DFT results

| formula | space group | system | theory | remark | electron-phonon resistivity at 300 K [μΩ-cm] | observed |
|---|---|---|---|---|---|---|
| AgAl7 | C2/m | - | r2SCAN | - | 6.2 | - |
| AlMoRh2 | P4/mmm | - | r2SCAN | doubtful | 9.4 | - |
| Mo3TaTi2 | Cmm2 | - | r2SCAN | - | 30.7 | - |
| AgPtZn2 | P4/mmm | - | PBEsol | - | 4.9 | - |
| CuMoPtTa | Pmmm | with the lattice vectors of TaMoIrPt | r2SCAN | - | 21.0 | - |
| Au3SrZn2 | P6/mmm | - | r2SCAN | - | 14.1 | - |
| Ta2WVC2 | Pm | - | PBEsol | - | 16.9 | - |
| ScHf3C2S2 | P3m1 | - | PBEsol | - | 27.3 | - |
| C2SiTa3 | P63/mmc | - | r2SCAN | - | 51.6 | - |
| CSc3 | R-3c | - | PBEsol | doubtful | 153.4 | - |
| HfSiTi | Ima2 | - | PBEsol | - | 27.2 | - |
| SSbTi2 | R3m | - | PBEsol | - | 27.1 | - |
| YScSi | P4/nmm | - | PBEsol | - | 83.9 | - |
| C2YZr | P4/mmm | with the lattice vectors of YZrN2 | PBEsol | - | 7.4 | - |
| ScSi | Pnma | - | r2SCAN | - | 18.9 | ScSi (Cmcm): resistivity 30 μΩ cm (293 K) |
| MgSc4Zn3 | R-3m | - | r2SCAN | - | 33.7 | - |
| GeTa2 | I4/mcm | with the lattice vectors of Hf2Ge | PBEsol | - | 105.3 | unstrained GeTa2 (phase not stated): resistivity 330 μΩ cm (298 K) |
| SSc2Te | P63/mmc | - | PBEsol | - | 28.3 | - |
| Nb2SiSb3 | P-4m2 | - | PBEsol | - | 52.7 | - |
| Ga2Ni4TiY | P-6m2 | - | r2SCAN | - | 32.6 | - |
| MoTa2V3 | R-3m | - | r2SCAN | - | 14.4 | - |
| RuTi2W | Fm-3m | - | PBEsol | - | 9.2 | - |
| Nb3Al5 | Pmmm | - | r2SCAN | - | 21.8 | - |
| Al5In | P4/mmm | - | r2SCAN | - | 4.2 | - |